According to GGA-PBEsol, CdTe ((111) plane strained biaxially by +2%) has a lowest optical phonon frequency at Γ (imaginary shown as negative) of 135.1 cm^-1. According to GGA-PBE, Mn₂OS in P2₁/m, monoclinic ((100) plane strained biaxially by -0.8%) has a calculated VBM–CBM gap of 0.2 eV.